compound  symmetry  method  remark  total magnetic moment per atom [Bohr magnetons per atom]
BaY2BeO5  I4/mcm  r²SCAN  -  0.00
MgZrSi  P4/nmm  r2SCAN+rVV10  -  0.00
LaAgC  C2/m  r2SCAN+rVV10  -  0.00
BaSrIrAg  Pmmn  PBE  -  0.00
CuInSeS  I212121  r2SCAN+rVV10  -  0.00
ScMo6S8  P-1  r²SCAN  -  0.00
ScSiS3  R-3  r²SCAN  -  0.00
ZrPdAu  Pnma  r²SCAN  -  0.00
CrSi2  I4/mmm  PBE  -  0.00
Sr2NiNbO6  R-3  r²SCAN  the magnetic order is undecided  0.00
MnBrF  Pmmn  r2SCAN+rVV10  -  0.00
CePa4  P4/nmm  r²SCAN  -  0.00
NaTmF4  I41/amd  r²SCAN  4f moments left out  0.00
wurtzite aluminum phosphide  -  HSE06+D3  -  0.00
Ra3Rh4Pb4  I4/mmm  PBE  -  0.00
TlZr2BBr2  P-3m1  r²SCAN  -  0.00